Simulation summary

At the PBEsol level, neutral V_Al (site 1 of 3) in Al3Ni3PtCo in P4mm, No. 99 (32-atom host supercell, chemical potentials taken from the elemental phases) shows a ΔEf of 2.44 eV. According to LAK, neutral V_Sr in MgCaSrPSb in Cmc21, No. 36 (30-atom host supercell, chemical potentials taken from the elemental phases) (remark: doubtful: it includes the strain energy of another functional's geometry) has a ΔEf of 4.38 eV. According to MS1, neutral Ga_Bi in BiGaSr in Pnma, No. 62 (24-atom host supercell, chemical potentials taken from the elemental phases) (remark: doubtful: it includes the strain energy of another functional's geometry) has a ΔEf of 1.21 eV. At the r2SCAN level, a neutral Zn-on-Ga antisite in Zr2ZnGa3 in R-3m (24-atom cell, from the pure elements) shows a ΔEf of 0.20 eV.